DFT results

Compound & Space group & Case & Functional & Result \\
\hline
Ba2CaPt7Al2 & R-3m & neutral Pt-on-Al antisite, 48-atom cell & hybrid DFT (HSE06) & density of states N(E) averaged over approximately EF ± 0.4 eV 0.314 states/eV per atom \\
Al8ZnNi6 & No. 148 & - & optB86b-vdW & density of states N(E) averaged over approximately EF ± 0.4 eV 0.321 states/eV per atom \\
In2Au3PdNi3 & No. 8 & - & DFT (r2SCAN) & density of states N(E) averaged over approximately EF ± 0.4 eV 0.619 states/eV per atom; G_VRH 29.65 GPa; E_Hill 83.67 GPa; ΔH_mix relative to Pd4Au3In2 (C2/m) and Ni4Au3In2 (C2/m) 19.18 meV/atom; Poisson's ratio from the Hill-averaged bulk and shear moduli 0.411; isotropic aggregate VP 3.849 km/s \\
Al6Cu3Co & No. 156 & - & DFT (r2SCAN) & density of states N(E) averaged over approximately EF ± 0.4 eV 0.187 states/eV per atom \\
ZrSc3Ge2C2 & No. 156 & Hf dopant on a Sc site (Hf_Sc) (site 1 of 3), 1 in 12 & hybrid DFT (HSE06) & density of states N(E) averaged over approximately EF ± 0.4 eV 0.204 states/eV per atom \\
GaPdRu2Sc4 & No. 166 & Ag dopant on a Ru site (Ag_Ru), 1 in 8 & r2SCAN+D3(BJ) & density of states N(E) averaged over approximately EF ± 0.4 eV 0.480 states/eV per atom \\
Ir6YGe3Si & No. 187 & neutral Ir self-interstitial (Ir_i), 33-atom cell & AM05 & density of states N(E) averaged over approximately EF ± 0.4 eV 0.383 states/eV per atom \\
Sc5N4 & No. 166 & P dopant on a N site (P_N) (site 1 of 2), 6.25% P & DFT (PBEsol) & density of states N(E) averaged over approximately EF ± 0.4 eV 0.303 states/eV per atom \\
EuSeO3Cl & Pnma & Ga substituting for Se, 1 in 4 & DFT (PBEsol) & density of states N(E) averaged over approximately EF ± 0.4 eV 1.129 states/eV per atom; spin polarization near EF 96.79 %; net spin magnetization integrated over the cell 23 μB; largest local magnetic moment (spin contribution) 6.044 μB \\
GaCu3Sr4 & No. 25 & - & DFT (r2SCAN) & density of states N(E) averaged over approximately EF ± 0.4 eV 0.649 states/eV per atom \\
Ba3Sr2Pd & Immm & In substituting for Pd, 25% In & optB88-vdW & density of states N(E) averaged over approximately EF ± 0.4 eV 1.111 states/eV per atom \\
Pd3Te2 & No. 63 & Pt dopant on a Pd site (Pt_Pd) (9-fold site), 16.7% Pt & r2SCAN+SOC & density of states N(E) averaged over approximately EF ± 0.4 eV 0.502 states/eV per atom \\
SrPdSi & P213 & Ag substituting for Pd, 1 in 16 & hybrid DFT (HSE06) & density of states N(E) averaged over approximately EF ± 0.4 eV 0.242 states/eV per atom \\
ordered Ba0.75Sr0.25Ir & No. 6 & - & BEEF-vdW & density of states N(E) averaged over approximately EF ± 0.4 eV 0.621 states/eV per atom; ΔH_mix relative to BaIr (Pnma) and SrIr (Pnma) 3.699 meV/atom \\
ordered Sn0.125Ge0.625Si0.25 & No. 156 & As dopant on a Si site (As_Si) (site 3 of 4), 6.25% As & HSE03 & density of states N(E) averaged over approximately EF ± 0.4 eV 0.103 states/eV per atom \\
La3Pd & Cmcm & (110) surface, 7.3 Å film & HSE12 & density of states N(E) averaged over approximately EF ± 0.4 eV 1.024 states/eV per atom \\